Calculated properties

Calculations on the (110) face of Ir8In (space group I4/mmm) (film 11.6 angstroms in thickness) with TASK yield an E_vac − EF of 5.20 eV.
Calculations on the (110) face of Mg5ZnGa4 (space group P4/mmm) (film 4.7 angstroms in thickness) with r2SCAN+SOC yield an E_vac − EF of 3.96 eV.
Calculations on the (010) face of IrBiP (space group P2_1/c) (film 9.4 angstroms in thickness) with DFT (r2SCAN) yield an E_vac − EF of 4.69 eV.
With DFT (r2SCAN), we obtain for a neutral Ge vacancy in a sheet of GeTe (36-atom cell) (remark: doubtful) an E_vac − EF of 5.00 eV.
With hybrid DFT (HSE06), we obtain for the (0001) face of Rh2Pd (space group P-3m1) (film 19.8 angstroms in thickness) an E_vac − EF of 5.08 eV.
Calculations on the (100) surface of HfRuSi (space group Pnma) (15.9 Å film) with OFR2 yield an E_vac − EF of 4.67 eV.
With DFT (r2SCAN), we obtain for the (11-20) surface of YAgAl4Ge2 (space group R-3m) (4.2 Å film) an E_vac − EF of 4.26 eV.
Calculations on the (101) face of Mg2NbPd3 (space group P4/mmm) (film 14.1 angstroms in thickness) with OFR2 yield an E_vac − EF of 3.89 eV.
With DFT (r2SCAN), we obtain for the (10-11) face of RuNi2Cu2 (space group R-3m) (film 8.8 angstroms in thickness) an E_vac − EF of 4.69 eV.
With DFT (r2SCAN), we obtain for a (11-20) film of SrIrNiZn (around 8 angstroms thick, outermost iridium swapped out for cobalt) (remark: doubtful) an E_vac − EF of 3.50 eV.
With HSEsol, we obtain for the (100) face of Ta2Ge (space group Pnma) (film 10.2 angstroms in thickness) an E_vac − EF of 3.67 eV.
Calculations on the (010) face of GeSiCSn (space group Pmm2) (film 16.9 angstroms in thickness) with hybrid DFT (HSE06) (remark: doubtful) yield an E_vac − EF of 4.48 eV.
With r2SCAN+SOC, we obtain for the (10-10) face of HfIrIn (space group P-62m) (film 8.8 angstroms in thickness) an E_vac − EF of 4.24 eV.
Calculations on the (100) surface of TiCu4 (space group I4/m) (11.6 Å film) with DFT (LDA) yield an E_vac − EF of 4.80 eV.
With r2SCAN+rVV10, we obtain for the (010) face of NbRhNi (space group Amm2) (film 3.6 angstroms in thickness) an E_vac − EF of 4.25 eV.
With HSE12s, we obtain for the (100) surface of SbTeSe (space group C2/m) (6.3 Å film) an E_vac − EF of 5.59 eV.
Calculations on the (001) surface of WRh2 (space group I41/amd) (22.9 Å film) with SG4 yield an E_vac − EF of 4.89 eV.
With r2SCAN+SOC, we obtain for the (100) face of Ag7Al (space group I4/mmm) (film 4.0 angstroms in thickness) an E_vac − EF of 4.35 eV.
Calculations on a (100) film of SrPd2Si2 (about 8 Å thick) with hybrid DFT (HSE06) yield an E_vac − EF of 3.77 eV.
Calculations on the (110) surface of TaFe4Al3 (space group P4/mmm) (4.1 Å film) with DFT (r2SCAN) yield an E_vac − EF of 4.46 eV.
With DFT (r2SCAN), we obtain for the (100) face of BaMg2AgSi (space group I4mm) (film 4.5 angstroms in thickness) an E_vac − EF of 2.31 eV.
Calculations on the (001) surface of TaV5W6 (space group Immm) (13.0 Å film) with DFT (r2SCAN) yield an E_vac − EF of 4.84 eV.
Calculations on the (11-20) surface of CoNiCu6 (space group R3m) (5.0 Å film) with DFT-PBEsol yield an E_vac − EF of 4.53 eV.
Calculations on a (110) film of RhCu4Al5 (roughly 9 Å in thickness, corresponding to a {310} face of the cubic parent) with WC yield an E_vac − EF of 4.31 eV.
With WC, we obtain for the (11-20) face of Ag2AuIn (space group P3m1) (film 4.5 angstroms in thickness) an E_vac − EF of 4.37 eV.
With DFT (r2SCAN), we obtain for the (110) face of ZrCd (space group P4/nmm) (film 4.3 angstroms in thickness) an E_vac − EF of 3.69 eV.
Calculations on the (010) face of TiRu3Al2 (space group Cmmm) (film 19.0 angstroms in thickness) with DFT (LDA) yield an E_vac − EF of 4.95 eV.
Calculations on a (010) film of YPtAg (roughly 14 angstroms thick, using the ordered phase's crystallographic axes) with WC yield an E_vac − EF of 2.16 eV.
Calculations on the (001) face of Hf2CN (space group I4_1/amd) (film 9.1 angstroms in thickness) with rMS-RPBEl (remark: doubtful) yield an E_vac − EF of 2.61 eV.
With r2SCAN+D3(BJ)-ATM, we obtain for the (110) face of Ta5Rh (space group P4/mmm) (film 6.9 angstroms in thickness) an E_vac − EF of 4.59 eV.
With HSE06+D3(BJ), we obtain for a sheet of TaMoS3Se (space group Cm) (1-layer slab) (remark: doubtful) an E_vac − EF of 5.98 eV.
Calculations on the (10-10) face of CoPdSb2 (space group P-3m1) (film 17.1 angstroms in thickness) with rMS-RPBEl yield an E_vac − EF of 4.54 eV.